Relaxed structures from a DFT study of Mo at the coincidence interface of Rh(111) with N-terminated wurtzite AlN(000-1)

They can include metastable forms and reference structures, such as a clean host or a free molecule. Learned potentials proposed many of the starting structures, and made any amorphous part.

A slab (Al36MoN36Rh83, net moment 6 μB), relaxed in r2SCAN with the first 30 atoms held:
156
Lattice="8.0621 4.6547 0 -8.0621 4.6547 0 0 0 36.51" pbc="T T F"
N -0.891 1.541 13.892
N -3.589 3.099 13.892
N 1.785 3.099 13.892
N -6.266 4.657 13.892
N -0.891 4.657 13.892
N 4.484 4.657 13.892
N -3.578 6.196 13.892
N 1.796 6.196 13.892
N -0.902 7.754 13.892
Al -2.676 1.566 14.522
Al 2.699 1.566 14.522
Al -0.02 3.099 14.522
Al 5.354 3.098 14.522
Al -2.675 4.632 14.522
Al 2.699 4.632 14.522
Al 0.012 6.221 14.522
Al 2.667 7.753 14.522
Al 0.012 9.287 14.522
Rh -0.451 0.773 16.915
Rh -4.474 3.101 16.915
Rh -1.79 3.099 16.866
Rh 0.9 3.101 16.915
Rh 3.584 3.099 16.866
Rh -5.821 5.422 16.915
Rh -3.138 5.429 16.915
Rh -0.447 5.422 16.915
Rh 2.237 5.428 16.915
Rh 4.928 5.422 16.915
Rh -1.787 7.756 16.915
Rh 0.897 7.754 16.866
N 0.001 3.099 6.497
N -2.686 7.754 6.497
N 2.688 7.754 6.498
N -2.686 4.651 6.666
N 2.688 4.651 6.666
N -5.374 6.202 6.666
N 0.001 6.202 6.666
N 5.376 6.202 6.666
N 0.001 9.305 6.666
Al -0.857 1.613 6.997
Al -3.657 3.099 6.997
Al 1.718 3.099 6.997
Al -6.232 4.586 6.997
Al -0.857 4.586 6.997
Al 4.518 4.586 6.997
Al -3.544 6.267 6.997
Al 1.83 6.267 6.997
Al -0.97 7.754 6.997
N -0.9 1.537 8.941
N -3.571 3.099 8.941
N 1.804 3.099 8.942
N -6.275 4.661 8.941
N -0.9 4.661 8.942
N 4.474 4.661 8.942
N -3.588 6.192 8.941
N 1.787 6.192 8.942
N -0.883 7.754 8.941
Al 0.001 3.099 9.471
Al -2.686 4.65 9.5
Al 2.689 4.65 9.5
Al -5.373 6.203 9.5
Al 0.001 6.203 9.5
Al 5.376 6.203 9.5
Al -2.687 7.754 9.47
Al 2.688 7.754 9.47
Al 0.001 9.305 9.5
N 0 3.099 11.398
N -2.685 4.649 11.414
N 2.689 4.649 11.414
N -5.373 6.204 11.414
N 0.002 6.204 11.414
N 5.377 6.204 11.414
N -2.688 7.754 11.398
N 2.687 7.754 11.399
N 0.002 9.304 11.414
Al -0.893 1.547 11.974
Al -3.586 3.099 11.974
Al 1.788 3.099 11.974
Al -6.267 4.651 11.974
Al -0.893 4.651 11.975
Al 4.482 4.651 11.974
Al -3.58 6.202 11.974
Al 1.795 6.202 11.974
Al -0.899 7.754 11.974
Rh -3.126 2.306 19.096
Rh -0.442 2.342 19.093
Rh 2.251 2.306 19.096
Rh -7.188 4.647 19.091
Rh -4.48 4.65 19.103
Rh -1.813 4.647 19.093
Rh 0.893 4.649 19.105
Rh 3.561 4.647 19.091
Rh 6.269 4.649 19.103
Rh -3.13 6.996 19.091
Rh -0.437 6.962 19.096
Rh 2.245 6.996 19.091
Rh -1.786 1.547 21.278
Rh 0.893 1.547 21.273
Rh -5.829 3.88 21.281
Rh -3.14 3.866 21.278
Rh -0.455 3.88 21.286
Rh 2.233 3.866 21.278
Rh 4.92 3.88 21.282
Rh -4.474 6.201 21.281
Rh -1.794 6.201 21.274
Rh 0.9 6.201 21.278
Rh 3.579 6.201 21.277
Rh -0.454 8.522 21.281
Rh -0.452 0.759 23.459
Rh -4.48 3.098 23.481
Rh -1.793 3.098 23.484
Rh 0.89 3.098 23.484
Rh 3.578 3.098 23.481
Rh -5.829 5.426 23.481
Rh -3.148 5.431 23.46
Rh -0.452 5.422 23.484
Rh 2.245 5.431 23.46
Rh 4.924 5.426 23.481
Rh -1.794 7.75 23.481
Rh 0.893 7.75 23.481
Rh -3.14 2.322 25.684
Rh -0.451 2.332 25.69
Rh 2.237 2.322 25.684
Rh -4.481 4.65 25.688
Rh -1.785 4.645 25.691
Rh 0.883 4.644 25.692
Rh 3.579 4.65 25.689
Rh -7.169 4.65 25.688
Rh 6.268 4.65 25.688
Rh -3.138 6.976 25.688
Rh -0.451 6.979 25.683
Rh 2.236 6.975 25.688
Rh -1.782 1.569 27.863
Rh 0.879 1.57 27.863
Rh -5.826 3.873 27.859
Rh -3.112 3.874 27.863
Mo -0.452 3.873 27.945
Rh 2.21 3.873 27.863
Rh 4.923 3.873 27.859
Rh -4.483 6.201 27.86
Rh -1.782 6.178 27.863
Rh 0.878 6.178 27.863
Rh 3.579 6.201 27.86
Rh -0.451 8.528 27.86
Rh -0.455 0.768 30.021
Rh -4.497 3.092 30.006
Rh -1.788 3.102 30.032
Rh 0.881 3.103 30.034
Rh 3.59 3.092 30.007
Rh -5.818 5.415 30.006
Rh -3.143 5.423 30.021
Rh -0.453 5.413 30.033
Rh 2.233 5.423 30.022
Rh 4.911 5.416 30.006
Rh -1.8 7.765 30.006
Rh 0.892 7.764 30.006

A slab (Al36N36Rh84, net moment 9.1 μB), relaxed in r2SCAN with the first 30 atoms held:
156
Lattice="8.0621 4.6547 0 -8.0621 4.6547 0 0 0 36.51" pbc="T T F"
N -0.891 1.541 13.892
N -3.589 3.099 13.892
N 1.785 3.099 13.892
N -6.266 4.657 13.892
N -0.891 4.657 13.892
N 4.484 4.657 13.892
N -3.578 6.196 13.892
N 1.796 6.196 13.892
N -0.902 7.754 13.892
Al -2.676 1.566 14.522
Al 2.699 1.566 14.522
Al -0.02 3.099 14.522
Al 5.354 3.098 14.522
Al -2.675 4.632 14.522
Al 2.699 4.632 14.522
Al 0.012 6.221 14.522
Al 2.667 7.753 14.522
Al 0.012 9.287 14.522
Rh -0.451 0.773 16.915
Rh -4.474 3.101 16.915
Rh -1.79 3.099 16.866
Rh 0.9 3.101 16.915
Rh 3.584 3.099 16.866
Rh -5.821 5.422 16.915
Rh -3.138 5.429 16.915
Rh -0.447 5.422 16.915
Rh 2.237 5.428 16.915
Rh 4.928 5.422 16.915
Rh -1.787 7.756 16.915
Rh 0.897 7.754 16.866
N -5.374 6.203 6.498
N 0.001 6.203 6.498
N 5.376 6.202 6.498
N 0.001 3.1 6.666
N -2.686 4.651 6.667
N 2.689 4.651 6.667
N -2.686 7.754 6.666
N 2.688 7.754 6.666
N 0.001 9.306 6.667
Al -0.97 1.548 6.997
Al -3.545 3.034 6.997
Al 1.83 3.035 6.997
Al -6.232 4.716 6.997
Al -0.857 4.716 6.997
Al 4.518 4.716 6.997
Al -3.657 6.202 6.997
Al 1.718 6.203 6.997
Al -0.857 7.689 6.997
N -0.883 1.548 8.942
N -3.588 3.109 8.942
N 1.787 3.109 8.942
N -6.275 4.641 8.942
N -0.9 4.641 8.942
N 4.474 4.641 8.942
N -3.57 6.202 8.942
N 1.804 6.202 8.942
N -0.901 7.764 8.942
Al 0.001 3.099 9.5
Al -2.686 4.65 9.5
Al 2.689 4.651 9.5
Al -5.374 6.203 9.47
Al 0.001 6.203 9.47
Al 5.376 6.203 9.47
Al -2.687 7.754 9.5
Al 2.688 7.754 9.5
Al 0.001 9.305 9.5
N 0 3.099 11.414
N -2.686 4.65 11.414
N 2.689 4.65 11.415
N -5.373 6.204 11.399
N 0.002 6.204 11.399
N 5.377 6.204 11.399
N -2.688 7.754 11.414
N 2.687 7.754 11.415
N 0.002 9.304 11.414
Al -0.895 1.546 11.974
Al -3.584 3.098 11.974
Al 1.791 3.098 11.974
Al -6.267 4.655 11.974
Al -0.892 4.655 11.974
Al 4.482 4.655 11.974
Al -3.583 6.2 11.974
Al 1.792 6.2 11.974
Al -0.897 7.752 11.974
Rh -3.124 2.305 19.093
Rh -0.442 2.34 19.093
Rh 2.25 2.305 19.093
Rh -7.188 4.647 19.093
Rh -4.48 4.649 19.105
Rh -1.813 4.647 19.093
Rh 0.894 4.649 19.105
Rh 3.562 4.647 19.093
Rh 6.269 4.649 19.105
Rh -3.13 6.995 19.093
Rh -0.437 6.96 19.093
Rh 2.245 6.995 19.093
Rh -1.786 1.546 21.281
Rh 0.893 1.546 21.276
Rh -5.83 3.879 21.281
Rh -3.141 3.865 21.281
Rh -0.455 3.879 21.281
Rh 2.234 3.865 21.281
Rh 4.92 3.879 21.281
Rh -4.474 6.2 21.281
Rh -1.795 6.2 21.276
Rh 0.901 6.2 21.281
Rh 3.58 6.2 21.276
Rh -0.454 8.52 21.281
Rh -0.451 0.77 23.478
Rh -4.482 3.096 23.478
Rh -1.795 3.096 23.478
Rh 0.893 3.096 23.478
Rh 3.58 3.096 23.478
Rh -5.827 5.424 23.478
Rh -3.138 5.425 23.478
Rh -0.452 5.424 23.478
Rh 2.236 5.425 23.478
Rh 4.922 5.424 23.478
Rh -1.794 7.751 23.478
Rh 0.893 7.751 23.478
Rh -3.139 2.321 25.683
Rh -0.451 2.32 25.682
Rh 2.236 2.321 25.683
Rh -7.169 4.648 25.683
Rh -4.482 4.648 25.683
Rh -1.794 4.648 25.683
Rh 0.892 4.648 25.683
Rh 3.581 4.648 25.683
Rh 6.267 4.648 25.683
Rh -3.139 6.975 25.682
Rh -0.452 6.976 25.683
Rh 2.236 6.975 25.682
Rh -1.795 1.545 27.862
Rh 0.892 1.545 27.862
Rh -5.826 3.872 27.862
Rh -3.138 3.873 27.862
Rh -0.451 3.872 27.862
Rh 2.236 3.873 27.862
Rh 4.924 3.872 27.862
Rh -4.483 6.2 27.862
Rh -1.795 6.199 27.862
Rh 0.892 6.2 27.862
Rh 3.58 6.2 27.862
Rh -0.451 8.527 27.862
Rh -0.454 0.767 30.015
Rh -4.485 3.095 30.015
Rh -1.798 3.095 30.015
Rh 0.889 3.095 30.015
Rh 3.577 3.095 30.015
Rh -5.829 5.422 30.015
Rh -3.141 5.422 30.015
Rh -0.454 5.422 30.015
Rh 2.234 5.422 30.015
Rh 4.921 5.422 30.015
Rh -1.798 7.75 30.015
Rh 0.89 7.75 30.015
